Computed values

Ga-Zn-O in the amorphous phase (Ga:Zn at. ratio 1:5), O atom (bonded to 4 Zn; 3.30 Å from the defect) at an O vacancy (charge 0; the missing O was bonded to 4 Zn; nearest metals Zn at 1.5 Å, Zn at 1.6 Å, Zn at 2.3 Å, Zn at 2.4 Å and Zn at 3.6 Å) by r2SCAN meta-GGA (remark: not checked against measurements; a learned potential made the glass; with the core hole its sign may differ) → O 1s binding energy shift without final-state effects, relative to the O average in the defect-free film 0.10 eV, O 1s binding energy shift without final-state effects, relative to the same atom in the absence of the defect 0.00 eV
amorphous InGaZnO4, O atom (bonded to 2 In and 1 Zn; 3.34 Å from the defect) at an O vacancy holding two H (charge 0; as one H on metal and a hydroxyl; the missing O was bonded to 3 In; nearest metals In at 2.0 Å, In at 2.1 Å, In at 2.3 Å, Zn at 3.0 Å and Zn at 3.2 Å) by r2SCAN meta-GGA (remark: not checked against measurements; a learned potential made the glass; it may ionize in a larger cell; includes a lasting rearrangement of the glass; with the core hole its sign may differ) → O 1s binding energy shift without final-state effects, relative to the O average in the defect-free film -0.61 eV, O 1s binding energy shift without final-state effects, relative to the same atom in the absence of the defect -0.10 eV
In-Zn-O in the amorphous phase (In:Zn at. ratio 1:3), O atom (bonded to 1 In and 2 Zn; to 1 In and 3 Zn without the defect; 3.29 Å from the defect) at interstitial H (charge -1; as a hydroxyl; nearest metals Zn at 2.3 Å, Zn at 2.3 Å, Zn at 2.4 Å, Zn at 2.5 Å and Zn at 2.7 Å) by r2SCAN meta-GGA (remark: not checked against measurements; a learned potential made the glass; it may ionize in a larger cell; metals trap two of the electrons, and in HSE06 such forms are almost never as stable as charge +1; includes a lasting rearrangement of the glass; without the cell's charged background, about 0.2 eV higher per unit of positive charge; with the core hole its sign may differ) → O 1s binding energy shift without final-state effects, relative to the O average in the defect-free film -0.48 eV, O 1s binding energy shift without final-state effects, relative to the same atom in the absence of the defect -0.42 eV
amorphous In-Ga-Zn oxide (In:Ga:Zn = 5:1:6), O atom (bonded to 1 In and 2 Zn; 3.02 Å from the defect) at an O vacancy (charge 0; the missing O was bonded to 1 In, 1 Ga and 1 Zn; nearest metals Ga at 1.5 Å, Zn at 1.7 Å, In at 2.4 Å, Zn at 3.2 Å and In at 3.7 Å) by r2SCAN meta-GGA (remark: not checked against measurements; a learned potential made the glass; with the core hole its sign may differ) → O 1s binding energy shift without final-state effects, relative to the O average in the defect-free film -0.09 eV, O 1s binding energy shift without final-state effects, relative to the same atom in the absence of the defect -0.16 eV
amorphous In2O3, O atom (bonded to 4 In; 3.43 Å from the defect) at an O vacancy holding one H (charge -1; as H on metal; the missing O was bonded to 3 In; nearest metals In at 1.8 Å, In at 1.9 Å, In at 2.2 Å, In at 3.5 Å and In at 3.5 Å) by r2SCAN meta-GGA (remark: not checked against measurements; a learned potential made the glass; it may ionize in a larger cell; metals trap two of the electrons, and in HSE06 such forms are almost never as stable as charge +1; without the cell's charged background, about 0.2 eV higher per unit of positive charge; with the core hole its sign may differ) → O 1s binding energy shift without final-state effects, relative to the O average in the defect-free film 0.10 eV, O 1s binding energy shift without final-state effects, relative to the same atom in the absence of the defect -0.13 eV
a-InGaZnO (In:Ga:Zn = 4:2:3), O atom (bonded to 3 In; 3.51 Å from the defect) at interstitial H (charge -1; as a hydroxyl; nearest metals Zn at 2.7 Å, Ga at 2.7 Å, Zn at 2.7 Å, In at 2.8 Å and In at 3.0 Å) by r2SCAN meta-GGA (remark: not checked against measurements; a learned potential made the glass; metals trap two of the electrons, and in HSE06 such forms are almost never as stable as charge +1; includes a lasting rearrangement of the glass; without the cell's charged background, about 0.2 eV higher per unit of positive charge; with the core hole its sign may differ) → O 1s binding energy shift without final-state effects, relative to the O average in the defect-free film -0.63 eV, O 1s binding energy shift without final-state effects, relative to the same atom in the absence of the defect -0.62 eV
a-InGaZnO (In:Ga:Zn = 1:1:2), O atom (bonded to 2 Ga and 1 Zn; 2.59 Å from the defect) at interstitial H (charge -1; as H on metal; nearest metals Ga at 1.6 Å, Ga at 2.4 Å, In at 2.4 Å, Zn at 2.5 Å and Zn at 3.2 Å) by r2SCAN meta-GGA (remark: not checked against measurements; a learned potential made the glass; usually not the lowest form at this charge; without the cell's charged background, about 0.2 eV higher per unit of positive charge; with the core hole its sign may differ) → O 1s binding energy shift without final-state effects, relative to the O average in the defect-free film 0.43 eV, O 1s binding energy shift without final-state effects, relative to the same atom in the absence of the defect 0.17 eV
a-InGaZnO (In:Ga:Zn = 1:3:2), O atom (bonded to 2 Ga and 1 Zn; 3.58 Å from the defect) at interstitial H (charge +1; as a hydroxyl; nearest metals Ga at 2.4 Å, Ga at 2.5 Å, Ga at 2.5 Å, Ga at 2.7 Å and In at 3.2 Å) by r2SCAN meta-GGA (remark: not checked against measurements; a learned potential made the glass; without the cell's charged background, about 0.2 eV higher per unit of positive charge; with the core hole its sign may differ) → O 1s binding energy shift without final-state effects, relative to the O average in the defect-free film 0.52 eV, O 1s binding energy shift without final-state effects, relative to the same atom in the absence of the defect 0.17 eV
a-InGaZnO (In:Ga:Zn = 2:1:1), O atom (bonded to 2 In and 2 Zn; 3.24 Å from the defect) at interstitial H (charge -1; as H on metal; nearest metals Ga at 1.8 Å, In at 2.0 Å, Zn at 2.5 Å, In at 3.1 Å and Ga at 3.2 Å) by r2SCAN meta-GGA (remark: not checked against measurements; a learned potential made the glass; usually not the lowest form at this charge; without the cell's charged background, about 0.2 eV higher per unit of positive charge; with the core hole its sign may differ) → O 1s binding energy shift without final-state effects, relative to the O average in the defect-free film 0.41 eV, O 1s binding energy shift without final-state effects, relative to the same atom in the absence of the defect 0.30 eV
amorphous In-Ga-Zn oxide (In:Ga:Zn = 5:1:3), O atom (bonded to 1 In, 1 Ga and 1 Zn; 3.90 Å from the defect) at an O vacancy (charge +2; the missing O was bonded to 3 In; nearest metals In at 2.1 Å, In at 2.4 Å, In at 2.5 Å, Ga at 3.1 Å and Zn at 3.5 Å) by r2SCAN meta-GGA (remark: not checked against measurements; a learned potential made the glass; without the cell's charged background, about 0.2 eV higher per unit of positive charge; with the core hole its sign may differ) → O 1s binding energy shift without final-state effects, relative to the O average in the defect-free film -0.12 eV, O 1s binding energy shift without final-state effects, relative to the same atom in the absence of the defect 0.03 eV
amorphous Ga2O3, O atom (neighbours Ga at 1.81 Å (which has 4 O), Ga at 1.81 Å (4 O); 2.89 Å from the defect) at an O vacancy (charge 0; the missing O was bonded to 3 Ga; nearest metals Ga at 1.4 Å, Ga at 1.5 Å, Ga at 2.3 Å, Ga at 3.2 Å and Ga at 3.6 Å) by r2SCAN meta-GGA (remark: not checked against measurements; a learned potential made the glass; with the core hole its sign may differ) → O 1s binding energy shift without final-state effects, relative to the O average in the defect-free film -0.69 eV, O 1s binding energy shift without final-state effects, relative to the same atom in the absence of the defect -0.65 eV
a-InGaZnO (In:Ga:Zn = 4:1:1), O atom (bonded to 3 In and 1 Zn; 3.33 Å from the defect) at an O vacancy (charge 0; the missing O was bonded to 4 In; nearest metals In at 1.7 Å, In at 1.9 Å, In at 2.4 Å, In at 2.7 Å and In at 3.5 Å) by r2SCAN meta-GGA (remark: not checked against measurements; a learned potential made the glass; with the core hole its sign may differ) → O 1s binding energy shift without final-state effects, relative to the O average in the defect-free film 0.16 eV, O 1s binding energy shift without final-state effects, relative to the same atom in the absence of the defect 0.03 eV
a-InGaZnO (In:Ga:Zn = 3:1:1), O atom (bonded to 3 In; 3.99 Å from the defect) at an O vacancy holding two H (charge 0; as two H on metals; the missing O was bonded to 1 In and 3 Zn; nearest metals Zn at 1.9 Å, Zn at 2.1 Å, In at 2.1 Å, Zn at 2.8 Å and Zn at 3.3 Å) by r2SCAN meta-GGA (remark: not checked against measurements; a learned potential made the glass; with the core hole its sign may differ) → O 1s binding energy shift without final-state effects, relative to the O average in the defect-free film -0.49 eV, O 1s binding energy shift without final-state effects, relative to the same atom in the absence of the defect -0.07 eV
amorphous In-Ga oxide (In:Ga = 3:1), O atom (bonded to 3 In and 1 Ga; 2.88 Å from the defect) at an O vacancy holding two H (charge 0; as two H on metals; the missing O was bonded to 2 In and 2 Ga; nearest metals Ga at 2.1 Å, In at 2.1 Å, Ga at 2.2 Å, In at 2.5 Å and Ga at 3.3 Å) by r2SCAN meta-GGA (remark: not checked against measurements; a learned potential made the glass; with the core hole its sign may differ) → O 1s binding energy shift without final-state effects, relative to the O average in the defect-free film -0.32 eV, O 1s binding energy shift without final-state effects, relative to the same atom in the absence of the defect 0.02 eV
a-InGaZnO (In:Ga:Zn = 3:1:2), O atom (bonded to 4 In; 3.49 Å from the defect) at an O vacancy (charge +2; the missing O was bonded to 3 In and 1 Zn; nearest metals Zn at 1.9 Å, In at 2.3 Å, In at 2.4 Å, In at 2.6 Å and In at 3.4 Å) by r2SCAN meta-GGA (remark: not checked against measurements; a learned potential made the glass; includes a lasting rearrangement of the glass; without the cell's charged background, about 0.2 eV higher per unit of positive charge; with the core hole its sign may differ) → O 1s binding energy shift without final-state effects, relative to the O average in the defect-free film -0.41 eV, O 1s binding energy shift without final-state effects, relative to the same atom in the absence of the defect -0.28 eV
a-InGaZnO (In:Ga:Zn = 2:3:1), O atom (bonded to 2 Ga and 2 Zn; 3.43 Å from the defect) at interstitial H (charge -1; as H on metal; nearest metals Ga at 1.6 Å, Zn at 1.7 Å, Ga at 2.5 Å, Ga at 3.0 Å and In at 3.0 Å) by r2SCAN meta-GGA (remark: not checked against measurements; a learned potential made the glass; usually not the lowest form at this charge; includes a lasting rearrangement of the glass; without the cell's charged background, about 0.2 eV higher per unit of positive charge; with the core hole its sign may differ) → O 1s binding energy shift without final-state effects, relative to the O average in the defect-free film 0.24 eV, O 1s binding energy shift without final-state effects, relative to the same atom in the absence of the defect 0.15 eV
a-InGaZnO (In:Ga:Zn = 1:2:1), O atom (neighbours Ga at 1.89 Å (which has 4 O), Zn at 2.06 Å (4 O), In at 2.11 Å (5 O), In at 2.54 Å (6 O); 3.25 Å from the defect) at interstitial H (charge -1; as H on metal; nearest metals Zn at 1.5 Å, Ga at 2.1 Å, In at 3.3 Å, Zn at 3.4 Å and Ga at 3.5 Å) by r2SCAN meta-GGA (remark: not checked against measurements; a learned potential made the glass; usually not the lowest form at this charge; includes a lasting rearrangement of the glass; without the cell's charged background, about 0.2 eV higher per unit of positive charge; with the core hole its sign may differ) → O 1s binding energy shift without final-state effects, relative to the O average in the defect-free film 0.10 eV, O 1s binding energy shift without final-state effects, relative to the same atom in the absence of the defect 0.53 eV
a-InGaZnO (In:Ga:Zn = 1:1:4), O atom (neighbours Ga at 1.89 Å (which has 4 O), Zn at 2.03 Å (4 O), Ga at 2.15 Å (5 O), In at 2.17 Å (5 O)), quenched sample no. 3, free of defects by r2SCAN meta-GGA (remark: not checked against measurements; a learned potential made the glass) → O 1s binding energy shift without final-state effects, relative to the O average in the defect-free film 0.27 eV
a-InGaZnO (In:Ga:Zn = 3:2:1), O atom (bonded to 3 In and 1 Ga; 2.51 Å from the defect) at interstitial H (charge +1; as a hydroxyl; nearest metals Ga at 2.4 Å, In at 2.6 Å, In at 2.9 Å, In at 2.9 Å and In at 3.1 Å) by r2SCAN meta-GGA (remark: not checked against measurements; a learned potential made the glass; includes a lasting rearrangement of the glass; without the cell's charged background, about 0.2 eV higher per unit of positive charge; with the core hole its sign may differ) → O 1s binding energy shift without final-state effects, relative to the O average in the defect-free film 0.16 eV, O 1s binding energy shift without final-state effects, relative to the same atom in the absence of the defect -0.02 eV
amorphous Ga-Zn oxide (Ga:Zn = 2:1), O atom (bonded to 2 Ga and 1 Zn; 3.80 Å from the defect) at an O vacancy (charge 0; the missing O was bonded to 3 Ga; nearest metals Ga at 1.4 Å, Ga at 1.6 Å, Ga at 2.3 Å, Ga at 3.4 Å and Zn at 3.4 Å) by r2SCAN meta-GGA (remark: not checked against measurements; a learned potential made the glass; with the core hole its sign may differ) → O 1s binding energy shift without final-state effects, relative to the O average in the defect-free film -0.04 eV, O 1s binding energy shift without final-state effects, relative to the same atom in the absence of the defect -0.15 eV
Ga-Zn-O in the amorphous phase (Ga:Zn at. ratio 1:1), O atom (bonded to 1 Ga and 3 Zn; 3.39 Å from the defect) at interstitial H (charge -1; as H on metal; nearest metals Zn at 1.6 Å, Ga at 2.6 Å, Zn at 2.6 Å, Zn at 3.0 Å and Ga at 3.1 Å) by r2SCAN meta-GGA (remark: not checked against measurements; a learned potential made the glass; usually not the lowest form at this charge; without the cell's charged background, about 0.2 eV higher per unit of positive charge; with the core hole its sign may differ) → O 1s binding energy shift without final-state effects, relative to the O average in the defect-free film 0.05 eV, O 1s binding energy shift without final-state effects, relative to the same atom in the absence of the defect -0.04 eV
amorphous In-Ga oxide (In:Ga = 1:2), O atom (bonded to 1 In and 2 Ga; 3.96 Å from the defect) at an O vacancy holding one H (charge -1; as H on metal; the missing O was bonded to 2 In and 1 Ga; nearest metals Ga at 1.5 Å, In at 2.0 Å, In at 2.4 Å, Ga at 3.0 Å and Ga at 3.4 Å) by r2SCAN meta-GGA (remark: not checked against measurements; a learned potential made the glass; metals trap two of the electrons, and in HSE06 such forms are almost never as stable as charge +1; without the cell's charged background, about 0.2 eV higher per unit of positive charge; with the core hole its sign may differ) → O 1s binding energy shift without final-state effects, relative to the O average in the defect-free film -0.10 eV, O 1s binding energy shift without final-state effects, relative to the same atom in the absence of the defect -0.01 eV
a-InGaZnO (In:Ga:Zn = 10:1:1), O atom (bonded to 3 In and 1 Zn; 1.88 Å from the defect) at an O vacancy (charge +2; the missing O was bonded to 2 In, 1 Ga and 1 Zn; nearest metals Zn at 1.9 Å, In at 2.3 Å, In at 2.5 Å, Ga at 2.5 Å and Ga at 3.6 Å) by r2SCAN meta-GGA (remark: not checked against measurements; a learned potential made the glass; without the cell's charged background, about 0.2 eV higher per unit of positive charge; with the core hole its sign may differ) → O 1s binding energy shift without final-state effects, relative to the O average in the defect-free film 0.60 eV, O 1s binding energy shift without final-state effects, relative to the same atom in the absence of the defect 0.44 eV